Calculated properties

When the Al recoil in aluminum antimonide (AlSb) in F-43m (9.95 eV PKA bonded to 4 Sb, 144-atom supercell, 0 K, recoil along [0.27 -0.77 1], 48° from the direction to a bonded neighbor, impact parameter 1.1 Å relative to the Al atom 4.2 Å ahead, single trajectory) is calculated with r²SCAN molecular dynamics, the time of maximum potential energy is 167.2 fs, the displacement of the primary knock-on atom from its lattice site at maximum potential energy is 5.34 Å, the shortest Al-Al interatomic distance in the supercell during the trajectory is 2.44 Å, the d_min(Al–Sb) reached in the cell is 2.17 Å and the shortest Sb-Sb interatomic distance in the supercell during the trajectory is 3.36 Å.